First-principles data

* Sc4Au3Ge (space group R-3m), (10-10) surface, 4.1 Å film: LDA (remark: doubtful: it includes the strain energy of another functional's geometry) surface energy 1.66 J/m2
* RuInO4 (001) (space group #13), film 10.4 angstroms in thickness: PBEsol (remark: not the ground state) net magnetization 0.15 μ_B/atom
* ordered In0.375Ga0.625Se0.625S0.375 (space group #156), neutral sulfur-on-selenium antisite defect (S_Se) (site 2 of 5), 64-atom supercell, referenced to the pure elements: r2SCAN+D3(BJ) defect formation energy -0.23 eV
* LaPt4Zn6 (space group #187), neutral platinum monovacancy (V_Pt) (10-fold site), 33-atom supercell, referenced to the pure elements: r2SCAN defect formation energy 2.13 eV
* Sr3Au2In7 (space group #12): PET-MAD-S 1.6 (machine-learned potential) average volume per atom 26.7 Å³ per atom
* Hf5CN4 (space group I4/mmm), neutral Hf vacancy (next to 1 C and 5 N), 50-atom cell, from the pure elements: PBEsol (remark: doubtful) defect formation energy 3.29 eV
* GeSi3C (11-20) (space group #166), film 3.6 angstroms in thickness: LDA (remark: doubtful: it includes the strain energy of another functional's geometry) surface energy 0.98 J/m2
* Lu4Sc2IrO12 (space group #1): optB88-vdW (remark: doubtful: it includes the strain energy of another functional's geometry) formation energy referenced to the R-3 phases of Sc6IrO12 and Lu6IrO12 5.202 meV/atom